DFT results

According to r2SCAN+rVV10, Au1 H2 K1 (space group #140) has an E_f of -0.3 eV/atom.

According to DFT-r2SCAN, In1 Tc1 Ti2 (space group #225) has a volume of 17 Å^3/atom.

At the r2SCAN+U level, NaYNiRuO6 (space group Pc) (element: Na) shows a calculated Eg (Na fully extracted) of 0.00 eV.

At the DFT-PBE level, B7 C9 La4 (space group #25) shows a density ρ of 5.32 g cm⁻³, a signed distance to the hull of all other phases (positive above) of 38 meV/atom, a cohesive energy of 6.93 eV/atom and a DOS(EF) of 0.21 per eV per atom.

According to r2SCAN+rVV10, Al₂Si₃O₈(OH)₂·H₂O (space group #1) has a magnetic moment of 0.0 μB per atom.

According to r2SCAN+rVV10, Co5Ru3P4 (space group Pm) has a density ρ of 8.85 g cm⁻³, a signed distance to the hull of all other phases (positive above) of 10 meV/atom, a cohesive energy of 5.42 eV/atom and a DOS(EF) of 0.47 per eV per atom.

According to DFT (LDA), La2AlGe2 (space group Cmcm) has a magnetic moment of 0.0 μB per atom.

According to DFT-r2SCAN, As1 P1 U1 (space group #129) has a volume of 20 Å^3/atom.

According to r2SCAN+U, Ag3 F7 Ni2 (space group #44) has a magnetic moment of 0.0 μB per atom.

According to DFT-PBE, Sb1 Y3 (space group #221) has a calculated VBM–CBM gap of 0.0 eV.

At the DFT-r2SCAN level, MgCN2 (space group R-3m) shows a bulk elastic modulus of 106 GPa.

According to DFT-PBE, Cs3 S1 Te1 Tl1 (space group #31) has a density ρ of 4.63 g cm⁻³, a signed distance to the hull of all other phases (positive above) of -27 meV/atom and a cohesive energy of 2.50 eV/atom.

At the DFT-r2SCAN level, Al3 C3 Gd1 (space group #194) shows a maximum magnetic moment on an individual atom of 6.94 Bohr magnetons, a μ_0M_s of 0.92 T, a magnitude of the spin polarization at the Fermi level of 100 % and an energy of the lowest non-ferromagnetic order relative to the ferromagnetic state of 1 meV per magnetic atom.

At the r2SCAN+rVV10 level, F8 Pa1 Sc1 (space group #124) shows a density ρ of 5.97 g cm⁻³, a signed distance to the hull of all other phases (positive above) of -8 meV/atom and a cohesive energy of 5.93 eV/atom.

According to HSEsol, Ba2 Se3 Zn1 (space group #62) has a calculated min. direct gap of 2.49 eV, a density ρ of 5.52 g cm⁻³ and a signed distance to the hull of all other phases (positive above) of -12 meV/atom.

At the HSE06+D3 level, Bi3 Cl2 Na1 O4 (space group #38) shows an E_f of -1.4 eV/atom.